Task: estimate the revTPSS result for As2 Ba3 O2 Se6 (space group P$\bar{3}$m1, #164) (remark: doubtful: it includes the strain energy of another functional's geometry).
Answer: formation energy -1.34 eV per atom

Q: What does MACE-MPA-0 (machine-learned potential) give for Ag5 Pt1 (space group P4/mmm, #123)?
A: The formation energy is 0.00 eV per atom.